Calculations on Co2PdAl3 [P4/mmm] with DFT-r2SCAN (remark: without LO-TO splitting) yield a highest-frequency Γ mode without LO–TO splitting of 397 cm-1. With HSE06+D3, we obtain for bcc SF6 (at 8 GPa) (remark: without LO-TO splitting) a highest-frequency Γ mode without LO–TO splitting of 932 cm-1.